WC run on AlInO3 (R-3) finished: hole effective mass (harmonic mean over directions) = 2.144 m₀
PBEsol run on cubic GaSb finished: compression modulus = 52 GPa; vs lab value: bulk modulus = 57.4 GPa (single crystal, 302 K, from single-crystal elastic constants)